Calculated properties

According to r²SCAN+rVV10, the reaction H* + H* → H2(g) (recombinative desorption) at two bonded surface atoms (Al-H and As-H) on otherwise clean GaAs(110) (1.35 nm² cell) has a TS distance between the two H atoms that become bonded of 1.24 Å, a R(Al-H) in the transition-state geometry, bond broken of 1.66 Å, a R(As-H) in the transition-state geometry, bond broken of 1.76 Å and a lower-bound estimate of the transition structure's imaginary frequency of 911 1/cm.